Simulation summary

Within HSE06-D3(BJ)//r2SCAN+rVV10, the etch step CH2F2(g) → CH2F (on 1 Si) + F (on 1 Si) (CH2F2 breaking its C-F bond) on bare Si(100), with buckled dimers (p(2×2)) (1.18 nm² cell) (remark: its k-points omit Γ, so the gap may be too wide) is found to have a computed thin-slab bandgap (before the etch step, surface states included) of 0.80 eV, a HOMO level of the slab before the etch step (E<sub>vac</sub> = 0) of -5.51 eV, a lowest unoccupied level of the slab relative to the vacuum level before reaction of -4.71 eV and a computed E<sub>gap</sub> (thin slab, incl. surface states, TS) of 0.86 eV.
Within r2SCAN+rVV10, the etch step (*O)3SiF + FNO(g) → (*O)2SiF2 + *ONO (FNO breaking the Si-O back bond) on amorphous SiO2 with 4.1 OH per nm² (at the Si that starts bonded to F at 1.58, O at 1.60, O at 1.61 and O at 1.63 Å, whose 1.60 Å bond breaks, 1.45 nm² cell) (remark: one patch of a glass that a learned potential made; one site of one small amorphous model; the reference surface relaxed to a lower form; the surface is metastable, as it has a lower form) is found to have a computed thin-slab bandgap (before the etch step, surface states included) of 6.21 eV and a computed energy gap E<sub>g</sub> of the thin slab with its surface states after reaction, before product desorption of 3.22 eV.